Computed values

α-cristobalite SiO2(101) with 4.9 single silanols per nm², reaction O-H* + GeCl4 + H2O → O-GeCl3* + HCl + H2O (first ligand exchange), 1.63 nm² cell by transition-state theory on rev-vdW-DF2//r2SCAN+rVV10 (remark: r2SCAN+rVV10 missed its lab check on barriers; a higher saddle may lie on the way; a lower path may exist; the products lie above the transition state) -> log10 of the rate constant of crossing the barrier in s⁻¹ (from the adsorbed state, 100 °C) 3.7, log10 of the rate constant of crossing the barrier in s⁻¹ (from the adsorbed state, 200 °C) 5.3, log10 of the rate constant of crossing the barrier in s⁻¹ (from the adsorbed state, 300 °C) 6.3, log10 of the rate constant of crossing the barrier in s⁻¹ (from the adsorbed state, 400 °C) 7.0
bare 4H-SiC(11-20), etch step CF3I(g) → CF2 (near the surface, with no covalent bond to it) + F (on 1 Si) + I (on 1 C and 1 Si) (CF3I breaking its C-I bond), surface unit cell of 1.07 nm² by transition-state theory on r2SCAN+rVV10 (remark: not checked against measurements) -> log10 of the rate constant of crossing the barrier in s⁻¹ (from the adsorbed state, 25 °C) 7.3, log10 of the rate constant of crossing the barrier in s⁻¹ (from the adsorbed state, 250 °C) 9.4, log10 of the rate constant of crossing the barrier in s⁻¹ (from the adsorbed state, 600 °C) 10.6
hydrogen-covered Si0.75Ge0.25 (001) surface with 2×1 periodicity, apart from the reaction site, with in-plane lattice constrained to silicon (ε = −1.0%), reaction Cl* + H* → HCl(g) (recombinative desorption) at neighbouring atoms of two dimers in one row (Si-Cl and Ge-H), surface cell area 2.36 nm² by transition-state theory on HSE06-D3(BJ)//r2SCAN+rVV10 (remark: r2SCAN+rVV10 missed its lab check on barriers; a lower path may exist; one random arrangement of the alloy; the saddle may be that of another motion) -> log10 of the rate constant of crossing the barrier in s⁻¹ (400 °C) -6.1, log10 of the rate constant of crossing the barrier in s⁻¹ (600 °C) -1.3, log10 of the rate constant of crossing the barrier in s⁻¹ (800 °C) 1.7, log10 of the rate constant of crossing the barrier in s⁻¹ (1000 °C) 3.7
(0001) face of beta-Si3N4 carrying 6.0 NH2 and 6.0 NH groups per square nanometer, etch step (*N)2(*NH)Si(CH3) + HF(g) + H2O(g) → (*N)2(*NH)SiF + CH4(g) + H2O(g) (HF replacing CH3, with H2O as the proton's relay), 1.50 nm² supercell by transition-state theory on HSE06-D3(BJ)//r2SCAN+rVV10 with a CCSD(T) cluster correction (remark: r2SCAN+rVV10 missed its lab check on barriers; a proton is already shared or passed in the adsorbed state) -> log10 of the rate constant of crossing the barrier in s⁻¹ (from the adsorbed state, 25 °C) -25.8, log10 of the rate constant of crossing the barrier in s⁻¹ (from the adsorbed state, 250 °C) -9.4, log10 of the rate constant of crossing the barrier in s⁻¹ (from the adsorbed state, 600 °C) -0.7
clean (110) surface of IrO2, etch step *OH + *OH → *O + H2O(g) (H2O forming from OH and a neighbouring OH; once the site has reacted with 2 HCl), surface unit cell of 1.20 nm² by transition-state theory on r2SCAN+rVV10 (remark: not checked against measurements; the initial surface may have a lower form; the products lie above the transition state) -> log10 of the rate constant of crossing the barrier in s⁻¹ (25 °C) -30.5, log10 of the rate constant of crossing the barrier in s⁻¹ (250 °C) -11.3, log10 of the rate constant of crossing the barrier in s⁻¹ (600 °C) -1.1
hydroxylated bixbyite In2O3(111) surface with a bridging OH density of 3.4 nm⁻², reaction O-H* + GaMe3 → O-GaMe2* + CH4 (first ligand exchange), surface cell area 1.78 nm² by transition-state theory on HSE06-D3(BJ)//r2SCAN+rVV10 (remark: r2SCAN+rVV10 missed its lab check on barriers; a higher saddle may lie on the way) -> log10 of the rate constant of crossing the barrier in s⁻¹ (from the adsorbed state, 100 °C) 0.2, log10 of the rate constant of crossing the barrier in s⁻¹ (from the adsorbed state, 200 °C) 2.9, log10 of the rate constant of crossing the barrier in s⁻¹ (from the adsorbed state, 300 °C) 4.6, log10 of the rate constant of crossing the barrier in s⁻¹ (from the adsorbed state, 400 °C) 5.9
clean Al(111), reaction AlMe2* → AlMe* + Me* (further dissociation; following AlMe3 → AlMe2* + Me*; the grafted Al is bonded to two Al of the surface), surface cell area 1.10 nm² by transition-state theory on RPBE//r2SCAN+rVV10 (remark: not checked against measurements) -> log10 of the rate constant of crossing the barrier in s⁻¹ (100 °C) 6.6, log10 of the rate constant of crossing the barrier in s⁻¹ (200 °C) 7.7, log10 of the rate constant of crossing the barrier in s⁻¹ (300 °C) 8.4, log10 of the rate constant of crossing the barrier in s⁻¹ (400 °C) 8.9
clean (110) surface of InP, etch step (*P)2(*PBr)InBr → the surface without it + InBr(g) (InBr leaving; once the site has reacted with 1 Br2), surface unit cell of 1.47 nm² by transition-state theory on rev-vdW-DF2//r2SCAN+rVV10 (remark: not checked against measurements; a lower path may exist; a spin crossing wasn't calculated; the products lie above the transition state; this method's largest rise lies between other states) -> log10 of the rate constant of crossing the barrier in s⁻¹ (25 °C) -19.6, log10 of the rate constant of crossing the barrier in s⁻¹ (250 °C) -5.1, log10 of the rate constant of crossing the barrier in s⁻¹ (600 °C) 2.6